Calculated properties

| compound | case | method | result |
|---|---|---|---|
| substitutional Ni impurity at a lattice site 1.8 Å beneath the (100) surface of Cu | - | rev-vdW-DF2 | height of the nickel atom over the uppermost atoms of the pristine surface -1.75 angstrom; displacement Δr of Ni from its nominal lattice site 0.01 angstrom; shortest Ni–Cu distance 2.49 angstrom; q_Bader(Ni) -0.07 e; Δr_max (host atoms) 0.02 angstrom |
| nickel incorporated at one Si lattice site 4.5 Å beneath the IrSi(011) surface (Si-terminated) | lattice parameters b < a < c | rev-vdW-DF2 | height of the nickel atom over the uppermost atoms of the pristine surface -4.52 angstrom; displacement Δr of Ni from its nominal lattice site 0.26 angstrom; shortest Ni–Si distance 2.43 angstrom; shortest Ni–Ir distance 2.50 angstrom; q_Bader(Ni) 0.04 e; Δr_max (host atoms) 0.32 angstrom |